Measurements on SZn (cubic, F-43m) find a band gap of 3.67 eV (298 K). Measurements on SZn (phase not stated) find a band gap of 3.66 eV (300 K). HSE06 hybrid DFT gives SZn (P3m1, No. 156) a theoretical Eg^dir of 3.41 eV and a theoretical electronic band gap Eg with SOC included of 3.39 eV.